DFT results

the reaction Ir(CH2CHCHCH2)(Cp)* + H* → Ir(CH2CHCHCH2)* + CpH* on Ir(100)
functional: harmonic transition-state theory on rev-vdW-DF2
remark: this method missed its lab check on barriers; the path may rise further; only an estimate, as no saddle converged
lg(k_f/s⁻¹) at 200 °C, site-normalised, unit coverages: 4.1
lg(k_f/s⁻¹) at 300 °C, site-normalised, unit coverages: 5.6
lg(k_f/s⁻¹) at 400 °C, site-normalised, unit coverages: 6.6
log10(k_rev/s⁻¹) at 300 °C, per site at unit coverages: -24.1

the reaction Cu(dmap)2* → Cu(CH3N(CH3)CH2C(CH3)O)(dmap)* + H* on Al-terminated θ-CuAl2(001) precovered with 2.7 C2H5 per nm², 1.83 nm² cell, dmap: 1-dimethylamino-2-propoxide
functional: harmonic transition-state theory on rev-vdW-DF2
remark: this method missed its lab check on clean surfaces' barriers; the surface itself rearranges; an adsorbed state may be short-lived; may be too fast, as any rise to the separated fragments isn't counted; further bonds break past the saddle
log10 of the forward rate coefficient in s⁻¹ at 200 °C: -1.1
log10 of the forward rate coefficient in s⁻¹ at 300 °C: 1.5
log10 of the forward rate coefficient in s⁻¹ at 400 °C: 3.3

elementary step CH2N* → CH2* + N* at the Co/Si-terminated (110) surface of CoSi2
functional: harmonic transition-state theory on RPBE//rev-vdW-DF2
log10 of the forward rate coefficient in s⁻¹ at 200 °C: -2.6
log10 of the forward rate coefficient in s⁻¹ at 300 °C: 0.0
log10 of the forward rate coefficient in s⁻¹ at 400 °C: 1.9
log10(k_rev/s⁻¹) at 300 °C, per site at unit coverages: -0.1

reaction CH3OH* → CH3* + OH* on Rh(111) precovered with 1.9 (Cp) per nm², 1.57 nm² cell
functional: harmonic transition-state theory on RPBE//rev-vdW-DF2
remark: a lower path, on which other bonds change too, may exist
log10 of the forward rate coefficient in s⁻¹ at 200 °C: -12.0
log10 of the forward rate coefficient in s⁻¹ at 300 °C: -7.8
log10 of the forward rate coefficient in s⁻¹ at 400 °C: -4.9
log10(k_rev/s⁻¹) at 300 °C, per site at unit coverages: -6.0
decadic logarithm of the reactive sticking coefficient at 300 °C in the absence of blocking by the layer: -23.4

Mo(PF3)3* → Mo(PF3)2* + PF3* on the Si-terminated (10-11) surface of hexagonal MoSi2
functional: harmonic transition-state theory on RPBE//rev-vdW-DF2
log10 of the forward rate coefficient in s⁻¹ at 200 °C: -2.8
log10 of the forward rate coefficient in s⁻¹ at 300 °C: 0.1
log10 of the forward rate coefficient in s⁻¹ at 400 °C: 2.2
log10(k_rev/s⁻¹) at 300 °C, per site at unit coverages: 2.4

CH3Cl(a) → CH3(a) + Cl(a) on the Al-terminated (100) face of NiAl
functional: harmonic transition-state theory on optB88-vdW//rev-vdW-DF2
remark: the same calculation in rev-vdW-DF2 missed its lab check on barriers
log10 of the forward rate coefficient in s⁻¹ at 200 °C: 12.2
log10 of the forward rate coefficient in s⁻¹ at 300 °C: 12.4
log10 of the forward rate coefficient in s⁻¹ at 400 °C: 12.6
log10(k_rev/s⁻¹) at 300 °C, per site at unit coverages: -11.9
log10 of the reactive sticking coefficient at 300 °C: 0.0

RuF5* → RuF4* + F* on Ru(0001) already carrying 11.8 × 10¹⁴ H adatoms/cm², 1.02 nm² cell
functional: harmonic transition-state theory on r²SCAN+rVV10//rev-vdW-DF2
remark: the same calculation in rev-vdW-DF2 missed its lab check on clean surfaces' barriers; may be too fast, as any rise to the separated fragments isn't counted
log10 of the forward rate coefficient in s⁻¹ at 200 °C: 10.3
log10 of the forward rate coefficient in s⁻¹ at 300 °C: 10.9
log10 of the forward rate coefficient in s⁻¹ at 400 °C: 11.3
decadic logarithm of the reactive sticking coefficient at 300 °C in the absence of blocking by the layer: 0.0

splitting of adsorbed RuCl4 into adsorbed RuCl3 and one chlorine adatom on Al-terminated RuAl(100) with aluminum predeposited at an areal density of 14.9 atoms/nm², 1.07 nm² cell
functional: harmonic transition-state theory on RPBE//rev-vdW-DF2
remark: an adsorbed state may be short-lived; the saddle has no imaginary mode on a rigid slab; the layer is metastable; the saddle is mainly another motion than the bond's breaking; may be too fast, as any rise to the separated fragments isn't counted
log10 of the forward rate coefficient in s⁻¹ at 200 °C: 11.9
log10 of the forward rate coefficient in s⁻¹ at 300 °C: 12.0
log10 of the forward rate coefficient in s⁻¹ at 400 °C: 12.1

SiI2OH* → SiI2* + OH* on Si-terminated Mo5Si3(110)
functional: harmonic transition-state theory on optB88-vdW//rev-vdW-DF2
remark: the same calculation in rev-vdW-DF2 missed its lab check on barriers
log10 of the forward rate coefficient in s⁻¹ at 200 °C: 7.2
log10 of the forward rate coefficient in s⁻¹ at 300 °C: 8.2
log10 of the forward rate coefficient in s⁻¹ at 400 °C: 8.9
log10(k_rev/s⁻¹) at 300 °C, per site at unit coverages: 7.2

Si2Cl6* → SiCl2SiCl3* + Cl* on Ni/Si-terminated NiSi(111) with 1.7 preadsorbed CH2CHCH2 per nm², 1.16 nm² cell
functional: harmonic transition-state theory on rev-vdW-DF2
remark: this method missed its lab check on clean surfaces' barriers; may be too fast, as any rise to the separated fragments isn't counted
log10 of the forward rate coefficient in s⁻¹ at 200 °C: 5.7
log10 of the forward rate coefficient in s⁻¹ at 300 °C: 6.9
log10 of the forward rate coefficient in s⁻¹ at 400 °C: 7.8
decadic logarithm of the reactive sticking coefficient at 300 °C in the absence of blocking by the layer: -5.1

the reaction SiH3N(CH3)2* → N(CH3)2* + SiH3* on Si-terminated PtSi(011) (axes b < a < c) precovered with 3.8 PF3 per nm², 1.58 nm² cell
functional: harmonic transition-state theory on rev-vdW-DF2
remark: this method missed its lab check on clean surfaces' barriers; the layer rearranges into a lower form than its reference; the barrier may be far too high, as the path may not begin at the reactant's lowest pose; counts from the reactant's rearranged layer; the top may be too high, as its layer is in a higher form than the reactant's; may be too fast, as any rise to the separated fragments isn't counted
log10 of the forward rate coefficient in s⁻¹ at 200 °C: 0.8
log10 of the forward rate coefficient in s⁻¹ at 300 °C: 2.9
log10 of the forward rate coefficient in s⁻¹ at 400 °C: 4.3

surface reaction CHOH* → HCO* + H* over ZrSi2(021), Si-terminated, axes c < a < b
functional: harmonic transition-state theory on optB88-vdW//rev-vdW-DF2
remark: the same calculation in rev-vdW-DF2 missed its lab check on barriers
log10 of the forward rate coefficient in s⁻¹ at 200 °C: 9.6
log10 of the forward rate coefficient in s⁻¹ at 300 °C: 10.2
log10 of the forward rate coefficient in s⁻¹ at 400 °C: 10.7
log10(k_rev/s⁻¹) at 300 °C, per site at unit coverages: 2.8

MoOCl4* → MoCl4* + O* on Mo(321) already carrying 5.4 × 10¹⁴ Al adatoms/cm², 1.11 nm² cell
functional: harmonic transition-state theory on r²SCAN+rVV10//rev-vdW-DF2
remark: the same calculation in rev-vdW-DF2 missed its lab check on clean surfaces' barriers; an adsorbed state may be short-lived; it may split as it lands; may be too fast, as any rise to the separated fragments isn't counted
log10 of the forward rate coefficient in s⁻¹ at 200 °C: 7.3
log10 of the forward rate coefficient in s⁻¹ at 300 °C: 8.2
log10 of the forward rate coefficient in s⁻¹ at 400 °C: 8.8

AlH2F(a) → AlH2(a) + F(a) on the Al-terminated (10-11) face of Ni2Al3
functional: harmonic transition-state theory on rev-vdW-DF2
remark: this method missed its lab check on barriers
log10 of the forward rate coefficient in s⁻¹ at 200 °C: 8.7
log10 of the forward rate coefficient in s⁻¹ at 300 °C: 9.4
log10 of the forward rate coefficient in s⁻¹ at 400 °C: 9.9
log10(k_rev/s⁻¹) at 300 °C, per site at unit coverages: 10.0
log10 of the reactive sticking coefficient at 300 °C: 0.0

step in which adsorbed AlH(CH3)2 and adsorbed Ti(CH3)Cl3 react to give adsorbed AlH(CH3)2Cl and adsorbed Ti(CH3)Cl2 on Al-terminated Al3Ti(110)
functional: harmonic transition-state theory on optB88-vdW//rev-vdW-DF2
remark: the same calculation in rev-vdW-DF2 missed its lab check on barriers
lg(k_f/s⁻¹) at 200 °C, site-normalised, unit coverages: 8.4
lg(k_f/s⁻¹) at 300 °C, site-normalised, unit coverages: 9.3
lg(k_f/s⁻¹) at 400 °C, site-normalised, unit coverages: 9.9
log10(k_rev/s⁻¹) at 300 °C, per site at unit coverages: 11.2

surface reaction Al(N(CH3)3)_ad → Al_ad + N(CH3)3_ad on the (111) facet of Pt
functional: harmonic transition-state theory on r²SCAN+rVV10//rev-vdW-DF2
remark: the same calculation in rev-vdW-DF2 missed its lab check on barriers
log10 of the forward rate coefficient in s⁻¹ at 200 °C: -3.5
log10 of the forward rate coefficient in s⁻¹ at 300 °C: -0.5
log10 of the forward rate coefficient in s⁻¹ at 400 °C: 1.5
log10(k_rev/s⁻¹) at 300 °C, per site at unit coverages: 5.3